Computed values

Task: estimate the r2SCAN+rVV10 result for a free-standing (10-10) film of 6 cation layers cut from wurtzite (P63mc) GaN (2×1 cell, bare, doped with 1 Sc for Ga per 33 Å² cell, dopants in the outermost cation layer) (remark: this method missed its lab check).
Answer: segregation energy relative to the film centre, negative if favourable -0.416 eV per Sc

Task: estimate the r2SCAN+rVV10 result for a free-standing (100) film of 6 cation layers cut from polar orthorhombic (Pca21) Hf0.5Zr0.5O2 (polar axis c, Hf and Zr in alternate planes, 1×2 cell, bare, doped with 2 Sc for Hf and 1 O vacancy per 51 Å² cell, dopants in the outermost cation layer at the face with the lower vacuum level before doping) (remark: this method missed its lab check; the doped film is only metastable with the dopants in the middle; includes a rearrangement of a face with the dopants in the middle).
Answer: segregation energy relative to the film centre, negative if favourable -0.655 eV per Sc

Q: What does PBEsol on r2SCAN+rVV10 geometries give for a free-standing (001) film of 6 cation layers cut from monoclinic (P21/c) ZrO2 (2×1 cell, bare, doped with 2 Sc for Zr and 1 O vacancy per 54 Å² cell, dopants in the outermost cation layer) (remark: the same calculation in r2SCAN+rVV10 missed its lab check; the doped film is only metastable with the dopants in the middle; includes a rearrangement of a face with the dopants in the middle)?
A: The segregation energy relative to the film centre, negative if favourable is -0.644 eV per Sc.